DFT results

Compound, Symmetry, Theory, r2SCAN electronic dielectric constant, lab value
NaBaBr3, "Pnma, #62", DFT-r2SCAN, 3.23, -
delafossite CuCoO2, -, DFT-r2SCAN, 10.44, -
ordered Cs3CuSiTe3.5Se0.5, "Cm, #8", DFT-r2SCAN, 4.45, -
MgZn2P2, "P-3m1, #164", DFT-r2SCAN, 10.59, -
LiYMgWN4, "Pna2_1, #33", DFT-r2SCAN, 5.09, -
wurtzite AlSb, "P6_3mc, #186", DFT-r2SCAN, 10.00, AlSb (F-43m): electronic permittivity 10.2 (optical dielectric constant)
ZnB3As3Se, "R3m, #160", DFT-r2SCAN, 11.19, -
MgAl2SiN4, "Pmn2_1, #31", DFT-r2SCAN, 4.14, -
CsBaBi, P4/nmm, DFT-r2SCAN, 6.26, -
Na2S3, "C2, #5", DFT-r2SCAN, 4.25, -
KTeOF3, P21, DFT-r2SCAN, 2.23, -
RbNaMgBr2Cl2, "P2_1/c, #14", DFT-r2SCAN, 2.72, -